Calculated properties

According to r²SCAN, ceria (CeO₂) in Fm-3m, #225 has a net magnetic moment μ of 0.00 Bohr magnetons per atom.
According to r2SCAN+D4, the (100) surface of P4O3S6 in P21/m has a surface energy σ of 0.12 J/m2.